When Si at the Σ3(112)[1-10] symmetric tilt GB in fcc Rh (GB solute coverage = 1.41 atoms nm⁻²) is calculated with r²SCAN (remark: this method missed its lab check), the segregation energy from its most stable site in bulk Rh (negative if bound) (most stable site) is -0.41 eV.